DFT results

At the r2SCAN level, Al3 Nb1 [No. 139] (D0₂₂ type, tensile loading along [100] superimposed on 4 GPa hydrostatic pressure held fixed, remaining stresses relaxed, stress and strain referred to the pressurized reference state) (remark: past the first instability in r2SCAN) shows a shortest Nb-Al distance (among the unstrained crystal's neighbours, at the highest stress) of 2.76 Å, a longest Nb-Al distance (among the unstrained crystal's neighbours, at the highest stress) of 3.06 Å, a shortest Al-Al distance (among the unstrained crystal's neighbours, at the highest stress) of 2.79 Å and a longest Al-Al distance (among the unstrained crystal's neighbours, at the highest stress) of 3.03 Å.